1. magnesium oxide, point defect Hf_Mg, μ_tot(q = +1) = 1 μB, μ_tot(q = 0) = 2 μB: HISS (remark: such values missed their lab check) reorganisation energy λ for q = +1, starting at the q = 0 equilibrium geometry 1.30 eV, S_HR in charge state +1, from the geometry of charge state 0 16, effective phonon frequency ħΩ for charge state +1 in the +1/0 configuration coordinate diagram 78 meV, effective phonon frequency ħΩ for charge state 0 in the +1/0 configuration coordinate diagram 76 meV
2. wurtzite GaN [P63mc], Li on Ga's site next to Mg on Ga's site, net spin 1 μB at charge -2 and 0 μB at charge -3: DFT-r2SCAN (remark: the pair isn't bound at some charges; such values missed their lab check) reorganisation energy λ for q = -2, starting at the q = -3 equilibrium geometry 0.46 eV, S_HR in charge state -2, from the geometry of charge state -3 10, effective phonon frequency ħΩ for charge state -2 in the -2/-3 configuration coordinate diagram 37 meV, reorganisation energy λ for q = -3, starting at the q = -2 equilibrium geometry 0.66 eV, S_HR in charge state -3, from the geometry of charge state -2 13, effective phonon frequency ħΩ for charge state -3 in the -2/-3 configuration coordinate diagram 45 meV
3. diamond (carbon), point defect Ti_C, μ_tot(q = +1) = 1 μB, μ_tot(q = 0) = 0 μB: HISS (remark: such values missed their lab check) reorganisation energy λ for q = +1, starting at the q = 0 equilibrium geometry 0.31 eV, S_HR in charge state +1, from the geometry of charge state 0 4.1, effective phonon frequency ħΩ for charge state +1 in the +1/0 configuration coordinate diagram 76 meV, reorganisation energy λ for q = 0, starting at the q = +1 equilibrium geometry 0.33 eV, S_HR in charge state 0, from the geometry of charge state +1 4.1, effective phonon frequency ħΩ for charge state 0 in the +1/0 configuration coordinate diagram 82 meV
4. 4H-SiC [P63mc], P on C's site next to interstitial C, on the hexagonal site of C, net spin 1 μB at charge 0 and 0 μB at charge -1: HISS (remark: such values missed their lab check) reorganisation energy λ for q = 0, starting at the q = -1 equilibrium geometry 0.51 eV, S_HR in charge state 0, from the geometry of charge state -1 8.9, effective phonon frequency ħΩ for charge state 0 in the 0/-1 configuration coordinate diagram 52 meV, reorganisation energy λ for q = -1, starting at the q = 0 equilibrium geometry 0.45 eV, S_HR in charge state -1, from the geometry of charge state 0 7.3, effective phonon frequency ħΩ for charge state -1 in the 0/-1 configuration coordinate diagram 55 meV
5. wurtzite AlN [P63mc], Ga on Al's site next to a vacancy of N, net spin 0 μB at charge +3 and 1 μB at charge +2: DD-r2SCAN (remark: such values missed their lab check) reorganisation energy λ for q = +3, starting at the q = +2 equilibrium geometry 1.13 eV, S_HR in charge state +3, from the geometry of charge state +2 33, effective phonon frequency ħΩ for charge state +3 in the +3/+2 configuration coordinate diagram 30 meV, reorganisation energy λ for q = +2, starting at the q = +3 equilibrium geometry 1.22 eV, S_HR in charge state +2, from the geometry of charge state +3 33, effective phonon frequency ħΩ for charge state +2 in the +3/+2 configuration coordinate diagram 33 meV
6. silicon, Bi_Si–N_i center, μ_tot(q = +2) = 0 μB, μ_tot(q = +1) = 1 μB: DD-r2SCAN (remark: such values missed their lab check) reorganisation energy λ for q = +2, starting at the q = +1 equilibrium geometry 0.18 eV, S_HR in charge state +2, from the geometry of charge state +1 9.7, effective phonon frequency ħΩ for charge state +2 in the +2/+1 configuration coordinate diagram 19 meV, reorganisation energy λ for q = +1, starting at the q = +2 equilibrium geometry 0.12 eV, S_HR in charge state +1, from the geometry of charge state +2 6.6, effective phonon frequency ħΩ for charge state +1 in the +2/+1 configuration coordinate diagram 19 meV
7. gallium arsenide, C_As–v_Ga center, μ_tot(q = -2) = 2 μB, μ_tot(q = -3) = 1 μB: DD-r2SCAN (remark: the pair isn't bound at some charges; such values missed their lab check) reorganisation energy λ for q = -2, starting at the q = -3 equilibrium geometry 0.12 eV, S_HR in charge state -2, from the geometry of charge state -3 10, effective phonon frequency ħΩ for charge state -2 in the -2/-3 configuration coordinate diagram 11 meV, reorganisation energy λ for q = -3, starting at the q = -2 equilibrium geometry 0.21 eV, S_HR in charge state -3, from the geometry of charge state -2 14, effective phonon frequency ħΩ for charge state -3 in the -2/-3 configuration coordinate diagram 14 meV
8. wurtzite ZnO [P63mc], Na on Zn's site next to a vacancy of O, net spin 0 μB at charge +1 and 1 μB at charge 0: HISS (remark: one charge is never the lowest (negative U); from an extrapolated curve; such values missed their lab check) reorganisation energy λ for q = 0, starting at the q = +1 equilibrium geometry 1.17 eV, S_HR in charge state 0, from the geometry of charge state +1 61
9. bixbyite indium oxide [Ia-3], point defect Hg_In, indium site having 6 oxygen neighbours, mean distance 2.19 Å, excess of spin-up over spin-down worth 1 μB at charge 0 and 0 μB at charge -1: HISS (remark: such values missed their lab check) reorganisation energy λ for q = 0, starting at the q = -1 equilibrium geometry 0.90 eV, S_HR in charge state 0, from the geometry of charge state -1 21, effective phonon frequency ħΩ for charge state 0 in the 0/-1 configuration coordinate diagram 38 meV, reorganisation energy λ for q = -1, starting at the q = 0 equilibrium geometry 1.05 eV, S_HR in charge state -1, from the geometry of charge state 0 26, effective phonon frequency ħΩ for charge state -1 in the 0/-1 configuration coordinate diagram 36 meV
10. monoclinic zirconia [P21/c], point defect C_O, oxygen site having 3 zirconium neighbours, mean distance 2.09 Å, excess of spin-up over spin-down worth 0 μB at charge +6 and 1 μB at charge +5: DFT-r2SCAN (remark: it has rearranged away from the named sites; one charge is never the lowest (negative U); an unsure charge correction; from an extrapolated curve; such values missed their lab check) reorganisation energy λ for q = +5, starting at the q = +6 equilibrium geometry 1.43 eV, S_HR in charge state +5, from the geometry of charge state +6 26
11. InGaZnO4 [P2/m], Sn on In's site next to interstitial O, with its cations ordered, on the In site with 6 O neighbours at a mean 2.19 Å, net spin 1 μB at charge 0 and 0 μB at charge -1: HISS (remark: one charge is never the lowest (negative U); it has rearranged away from the named sites; the pair isn't bound at some charges; such values missed their lab check) reorganisation energy λ for q = 0, starting at the q = -1 equilibrium geometry 1.10 eV, reorganisation energy λ for q = -1, starting at the q = 0 equilibrium geometry 2.20 eV
12. anatase (titanium dioxide), point defect Co_Ti, overall spin moment 3 μB when the defect charge is 0, 4 μB when it is -1, metastable arrangement when it is 0: HISS (remark: the same atoms are lower as another defect; such values missed their lab check) reorganisation energy λ for q = 0, starting at the q = -1 equilibrium geometry 0.96 eV, S_HR in charge state 0, from the geometry of charge state -1 18, effective phonon frequency ħΩ for charge state 0 in the 0/-1 configuration coordinate diagram 45 meV, reorganisation energy λ for q = -1, starting at the q = 0 equilibrium geometry 1.22 eV, S_HR in charge state -1, from the geometry of charge state 0 26, effective phonon frequency ħΩ for charge state -1 in the 0/-1 configuration coordinate diagram 42 meV
13. HZO [Pc], point defect Sb_Hf, overall spin moment 1 μB when the defect charge is -2, 0 μB when it is -3, metastable arrangement when it is -3: DFT-HSE06 (remark: one charge is never the lowest (negative U); the same atoms are lower as another defect; such values missed their lab check) reorganisation energy λ for q = -2, starting at the q = -3 equilibrium geometry 1.20 eV, S_HR in charge state -2, from the geometry of charge state -3 40, effective phonon frequency ħΩ for charge state -2 in the -2/-3 configuration coordinate diagram 25 meV, effective phonon frequency ħΩ for charge state -3 in the -2/-3 configuration coordinate diagram 21 meV
14. wurtzite cadmium selenide, point defect Ti_Cd: DD-RSH-CAM (remark: unreliable, as a larger cell changes the relaxation energy greatly; this method missed its lab check on levels) reorganization energy for hole capture by the q = 0 defect 0.42 eV
15. α-alumina, point defect Mo_Al, overall spin moment 0 μB when the defect charge is -3, 1 μB when it is -4, metastable arrangement when it is -3: DD-r2SCAN (remark: a lower electronic state was found; an unsure charge correction; such values missed their lab check) reorganisation energy λ for q = -3, starting at the q = -4 equilibrium geometry 1.12 eV, S_HR in charge state -3, from the geometry of charge state -4 15, effective phonon frequency ħΩ for charge state -3 in the -3/-4 configuration coordinate diagram 65 meV, reorganisation energy λ for q = -4, starting at the q = -3 equilibrium geometry 1.12 eV, S_HR in charge state -4, from the geometry of charge state -3 15, effective phonon frequency ħΩ for charge state -4 in the -3/-4 configuration coordinate diagram 65 meV
16. 2H-tungsten disulfide, point defect v_W, μ_tot(q = -2) = 2 μB, μ_tot(q = -3) = 1 μB: DFT-r2SCAN (remark: the spin is unsure; one charge would lose its carrier to a band; an unsure charge correction; such values missed their lab check) reorganisation energy λ for q = -2, starting at the q = -3 equilibrium geometry 0.06 eV, S_HR in charge state -2, from the geometry of charge state -3 3.4, effective phonon frequency ħΩ for charge state -2 in the -2/-3 configuration coordinate diagram 17 meV, reorganisation energy λ for q = -3, starting at the q = -2 equilibrium geometry 0.05 eV, S_HR in charge state -3, from the geometry of charge state -2 3.1, effective phonon frequency ħΩ for charge state -3 in the -2/-3 configuration coordinate diagram 17 meV